{"compound": "Zr4RuPd", "space_group": "P4/mmm", "system": "neutral Zr vacancy (13-fold site), 24-atom cell, from the pure elements", "method": "PBEsol", "ΔE_f [eV]": 3.8}
{"compound": "As1 Ca1 Ni2 Si1", "space_group": "I4mm", "system": "V_{Ni}⁰, supercell size: 25 atoms, reference: pure elements", "method": "LDA", "remark": "doubtful: it includes the strain energy of another functional's geometry", "ΔE_f [eV]": 1.3}